Simulation summary

Crystal, Symmetry, System, Method, Result
Na2Li2SrP2, "R-3m, #166", -, rev-vdW-DF2, calculated min. direct gap 1.181 eV
W2B (tungsten hemiboride), "I4/mcm, #140", "hafnium on the tungsten site (Hf_W), 1 in 16", HISS, electronic DOS in a window of about ±0.4 eV centered on the Fermi energy 0.360 states/eV per atom
ZnRe2O8 (zinc perrhenate), "P-3m1, #164", "sheet, 1 layer", LDA, ionization potential 9.08 eV
Y2NiAl8, "P4/mmm, #123", "neutral vacancy on the aluminum sublattice (V_Al) (site 3 of 3), 33-atom cell", r²SCAN, average outward breathing displacement of the defect's nearest neighbours -0.028 angstrom; largest host-atom relaxation distance 0.419 angstrom